DFT results

Q: What does LDA give for Cd substituting for Cu in Cu2TlTe2 (I4/mmm) (1 in 10)?
A: The DOS near E$_F$ (about ±0.4 eV) is 0.364 states/eV per atom.

Q: What does PBEsol give for Sb substituting for In in rock-salt InSe (Fm-3m) (1 in 16)?
A: The DOS near E$_F$ (about ±0.4 eV) is 0.446 states/eV per atom.

Task: estimate the r2SCAN+rVV10 result for Cl substituting for S (site 3 of 5) in TaMo3S5Se3 (Pm) (20% Cl) (remark: doubtful: the average over energy may be far from the value at the Fermi level itself, and can even change the other way).
Answer: DOS near E$_F$ (about ±0.4 eV) 0.018 states/eV per atom

Q: What does PBEsol give for Ta at the Nb position in NbC (columbium carbide) (I4/mmm) (under -0.8% of biaxial strain in the (001) plane, 1 in 16)?
A: The DOS near E$_F$ (about ±0.4 eV) is 0.352 states/eV per atom.

Task: estimate the LDA result for a neutral monovacancy in hcp zirconium (36-atom cell).
Answer: DOS near E$_F$ (about ±0.4 eV) 1.162 states/eV per atom

Q: What does BLYP give for In at the Mg position in antifluorite dimagnesium plumbide (1 in 16)?
A: The DOS near E$_F$ (about ±0.4 eV) is 0.172 states/eV per atom.

Q: What does revTPSS give for Si at the As position in InAlAsSb (R3m) (14.3% Si)?
A: The DOS near E$_F$ (about ±0.4 eV) is 0.425 states/eV per atom.

Task: estimate the PBEsol result for a neutral Nb vacancy (site 2 of 2) in Ta$_2$Nb$_3$N$_5$ (P$\bar{6}$m2) (40-atom cell).
Answer: DOS near E$_F$ (about ±0.4 eV) 0.223 states/eV per atom

Task: estimate the PBE result for Ga at the Fe position (site 2 of 2) in Fe$_2$CoNiB$_4$ (Pm) (25% Ga).
Answer: DOS near E$_F$ (about ±0.4 eV) 0.473 states/eV per atom, total magnetization of the cell 0.006 μ_B, max. atomic spin moment m$_s$ 0.008 μ_B and spin polarisation of the electronic states near the Fermi level -1.69 %

Task: estimate the PBE result for neutral N in an interstitial position in β-tin elemental silicon (I4$_1$/amd) (32-atom cell).
Answer: DOS near E$_F$ (about ±0.4 eV) 0.370 states/eV per atom

Task: estimate the r2SCAN result for a neutral As-on-Sn antisite in CdSnAs2 (R-3m) (28-atom cell).
Answer: DOS near E$_F$ (about ±0.4 eV) 0.494 states/eV per atom

Task: estimate the r2SCAN result for Zr$_3$Mo$_3$Si$_2$ (R32) (under -2% of biaxial strain in the (0001) plane ({111} on the underlying cubic axes)).
Answer: DOS near E$_F$ (about ±0.4 eV) 0.924 states/eV per atom